DFT results

crystal & symmetry & theory & result \\
\hline
C$_{11}$H$_{12}$Cl$_2$N$_2$OS$_2$ & P$\bar{1}$, No. 2 & r2SCAN+rVV10 & hole effective mass at 15° from the b axis 4.8 mₑ; effective mass of holes at an angle of 19° to [01$\bar{1}$] 8.0 mₑ; effective hole mass along a direction tilted 15° from the normal to the b–c plane 14 mₑ \\
SSr$_3$Te$_2$ & P$\bar{3}$m1, No. 164 & r2SCAN+rVV10 & energy separation between the two highest valence bands 0.00 eV \\
Sr6GaN2 & C2/m & r2SCAN+rVV10 & atomic volume 32.1 Å^3/atom \\
BiNi2Te3 & C2/m & r2SCAN+rVV10 & abs. cross section per particle volume (small sphere in water, 400–700 nm) 18 μm²/μm³; abs. cross section per particle volume (small sphere in water, 700–1350 nm) 4.4 μm²/μm³ \\
Br$_3$Cl$_4$CsW$_3$ & P$\bar{3}$1c, No. 163 & r2SCAN+U+rVV10 & effective mass of electrons 5.50 mₑ \\
Rb2PdVS4 & Fddd & HSE06 & computed band gap 0.84 eV \\
Ge$_2$Pd$_7$Y$_3$ & I4/mmm, No. 139 & r2SCAN & partial DOS of Y 4d states at E$_F$ per eV and Y atom 0.67; partial DOS of Pd 4d states at E$_F$ per eV and Pd atom 0.26; partial DOS of Ge 4s states at E$_F$ per eV and Ge atom 0.028; partial DOS of Ge 4p states at E$_F$ per eV and Ge atom 0.61 \\
BaNb$_2$O$_6$Ta$_2$ & P4/mmm, No. 123 & r2SCAN & L* value 70; color coordinate a* -9; color parameter b* 6; CIELAB chroma C* 11 \\
Cd$_2$IP$_3$ & C2/c, No. 15 & r2SCAN & dE_g/dP 20.6 meV/GPa; computed volume deformation potential of the band gap a$_V$ -1.05 eV; computed dE_g^dir/d ln V -1.19 eV; B 51.2 GPa \\
AgCu$_3$La$_4$ & Pmm2, No. 25 & r2SCAN & per-atom electron population of the occupied Ag(4d) states 9.7; centre of gravity of the occupied Ag 4d states with respect to the Fermi energy -5.47 eV \\
LiV3I8 & R-3m & r2SCAN+U+rVV10 & modulus of the V atomic spin moment with SO coupling 2.53 Bohr magnetons; net spin magnetic moment including spin–orbit interaction 8.03 μB per formula unit \\
Fe$_2$Pd$_2$PtRh & Pmc2$_1$, No. 26 & r2SCAN & per-atom electron population of the occupied Fe(3d) states 6.4; centre of gravity of the occupied Fe 3d states with respect to the Fermi energy -3.87 eV; per-atom electron population of the occupied Rh(4d) states 8.3; centre of gravity of the occupied Rh 4d states with respect to the Fermi energy -2.66 eV; per-atom electron population of the occupied Pd(4d) states 9.3; centre of gravity of the occupied Pd 4d states with respect to the Fermi energy -3.17 eV \\
Cm6TeO12 & R-3 & r2SCAN & density-of-states mass of conduction electrons 0.57 mₑ; N$_c$ at 300 K 1.1e+19 cm⁻³; energy distance to the next-lowest conduction band with the same spin orientation 0.73 eV; m$_h$ 11 mₑ; m$_h$* (DOS) 11 mₑ; effective density of states in the valence band at 300 K 8.7e+20 cm⁻³ \\
Ga$_2$La$_2$Pt & C2/m, No. 12 & r2SCAN & wavelength of the dip in reflectivity 390 nm; reflectivity at the bottom of the spectral dip 35 % \\
V(CO$_3$)$_2$ (vanadium(IV) carbonate) & I$\bar{4}$2d, No. 122 & r2SCAN+U shifted to the HSE06 gap & computed blueshift of the absorption onset from the bandgap 0.22 eV; absorption threshold for vertical transitions at α = 10 μm⁻¹ 3.61 eV; direct contribution to the absorption coefficient at 589 nm 0.00 per μm; ideal solar cell efficiency for a 0.5 μm thick absorber with direct absorption only 10.5 % \\
Ag$_7$Cu$_2$ & I4/mmm, No. 139 & r2SCAN & abs. cross section per particle volume (small sphere in water, 400–700 nm) 41 μm²/μm³; abs. cross section per particle volume (small sphere in water, 700–1350 nm) 0.45 μm²/μm³ \\